Computed values

crystal  space group  method  stiffness coefficient c11 [GPa]  stiffness coefficient c12 [GPa]  stiffness coefficient c13 [GPa]  stiffness coefficient c22 [GPa]  stiffness coefficient c23 [GPa]  stiffness coefficient c33 [GPa]
C6H4CdN4S2  #11  r²SCAN+rVV10  30.7  4.0  7.3  38.7  5.5  15.8